Calculated properties

Crystal	Symmetry	Case	Theory	Lowest zone-center optical phonon frequency (negative if imaginary) [1/cm]
GaBNSb	P-6m2	-	PBE+D3(BJ)	-219.6
ordered Sn0.25Si0.25Ge0.5	P-4m2	uniaxial strain ∥ [001]: +3.6%, transverse dimensions constant	PET-MAD-S 1.6 (machine-learned potential)	50.90